DFT results

* layered hexagonal (held flat) AlN with Be on 16.7% of the cation sites and Si on 16.7% of the cation sites, stress-free, one quasi-random Al32Be8Si8N48 cell: GGA-PBEsol (remark: not checked against measurements) energy relative to the wurtzite phase 267.4 meV per formula unit
* zinc blende BeO doped with 4.17% Mg on the cation sites, stress-free, Be$_{46}$Mg$_2$O$_{48}$ SQS supercell, one configuration: LDA (remark: not checked against measurements) energy relative to the wurtzite phase 16.6 meV per formula unit
* ZB Zn$_{0.67}$Mg$_{0.33}$O containing zirconium dopants on 4.17% of cation sites and compensating cation vacancies at a site fraction of 4.17%, stress-free, Zn$_{28}$Mg$_{16}$Zr$_2$O$_{48}$ SQS supercell, one configuration: LDA (remark: not checked against measurements) energy relative to the wurtzite phase 32.5 meV per formula unit
* Be+Ti co-substituted rocksalt GaN (cation-site fractions: 8.33% Be, 8.33% Ti), stress-free, Ga$_{40}$Be$_4$Ti$_4$N$_{48}$ SQS supercell, one configuration: LDA (remark: the same calculation in r2SCAN+rVV10 missed its lab check) energy relative to the wurtzite phase 720.8 meV per formula unit
* planar-constrained hexagonal h-GaN with 4.17% of the cations replaced by Ca and 4.17% by Sn, stress-free, Ga$_{44}$Ca$_2$Sn$_2$N$_{48}$ SQS supercell, one configuration: r2SCAN+rVV10 (remark: not checked against measurements) energy relative to the wurtzite phase 441.2 meV per formula unit
* layered hexagonal (held flat) GaN with Sr on 8.33% of the cation sites and Ge on 8.33% of the cation sites, stress-free, one quasi-random Ga40Sr4Ge4N48 cell: HSE06 on r2SCAN+rVV10 geometries (remark: not checked against measurements) energy relative to the wurtzite phase 461.4 meV per formula unit